| compound | space group | case | method | remark | result |
|---|---|---|---|---|---|
| Sr2Si2Se5 | P21/c | hydrogen interstitial (H_i), in the growth that favours it most | r2SCAN+rVV10 with HSE06 band edges | further charges may be stable | energy of formation for net charge +1 with the electron chemical potential at the VBM 0.34 eV; energy of formation for net charge -1 with the electron chemical potential at the VBM 3.14 eV |
| 2H-CuYO2 | - | dysprosium at the yttrium position (Dy_Y), in the growth that favours it most | r2SCAN with HSE06 band edges | further charges may be stable | energy of formation for net charge 0 with the electron chemical potential at the VBM 0.09 eV |